| Formula | Space group | Functional | Remark | Result |
|---|---|---|---|---|
| Mg(0001)/MgO(001) | - | r2SCAN+rVV10 | - | interlayer distance at the interface 2.91 Å |
| Mg4OSe3 | Pmn21 | DFT-r2SCAN | - | density 3.37 g/cm³; energy relative to competing phases 95 meV/atom; cohesive energy 3.92 eV per atom |
| GaAlP2 | P-4m2 | DFT-HSE06 | - | HSE06 Fermi surface complexity factor for electrons 3.5; smallest principal electron effective mass (HSE06) 0.34 mₑ; largest principal electron effective mass (HSE06) 0.54 mₑ; HSE06 minimum direct CB1–CB2 splitting near the CBM 0.01 eV; assured n-type complexity factor calculated with the HSE06 hybrid functional 2.7; assured DOS mass m_d* for electrons from HSE06 0.70 mₑ |
| ZrNbGa6 | P4/mmm | DFT-r2SCAN | - | density 7.63 g/cm³; energy relative to competing phases 4 meV/atom; cohesive energy 4.07 eV per atom; electronic density of states at the Fermi level N(E_F) 0.17 per eV per atom |
| film of SrF2(110) on SiO2(100) (I-42d), lattice match 3 | - | r2SCAN+rVV10 | - | minimum distance across the interface d_min 1.61 Å |
| MnSb(10-10) on a Ga2AsP(112) [zincblende (110)] substrate | - | r2SCAN+rVV10 with HSE06 band edges | this method failed a lab check: a barrier's change between two metals on one substrate | n-type barrier height 1.11 eV; p-type barrier height 0.646 eV |
| film of hexagonal Co(0001) on MgO(100) | - | r2SCAN+rVV10 | this method failed a lab check: work of separation | work of interfacial separation 0.907 J m⁻² |
| ThO2(111)/GaAs(111)A stack, lattice match 3 | - | r2SCAN+rVV10 with HSE06 band edges | - | valence band offset E_v(ThO2) − E_v(GaAs) -3.55 eV; conduction band offset E_c(ThO2) − E_c(GaAs) 1.17 eV |
| β-Al0.25In0.25Ga1.5O3–β-Ga1.75Al0.25O3 heterointerface grown on β-Al0.25In0.25Ga1.5O3(010) | - | a dielectric-dependent hybrid+SOC | - | conduction band offset E_c(β-Ga1.75Al0.25O3) − E_c(β-Al0.25In0.25Ga1.5O3) 0.208 eV; calculated E_g(β-Al0.25In0.25Ga1.5O3) 4.94 eV; calculated E_g(β-Ga1.75Al0.25O3) 5.12 eV |
| V(110)/Al-terminated Ti3AlC2(0001) | - | r2SCAN+rVV10 | - | work of separation (WoS) 3.95 J m⁻²; W_adh (upper limit 2 × metal surface energy) 3.95 J m⁻²; equilibrium wetting angle θ_eq 69.4 °; interlayer distance at the interface 2.12 Å |
| orthorhombic perovskite yttrium scandate | - | a fit to the RPA's screening (on r2SCAN's bands) | - | inverse screening length μ 1.45 Å⁻¹ |
| KMgF3(100)/tetragonal GeO2(100) stack | - | r2SCAN+rVV10 with HSE06 band edges | - | valence band offset E_v(KMgF3) − E_v(GeO2) 0.218 eV; conduction band offset E_c(KMgF3) − E_c(GeO2) 6.27 eV |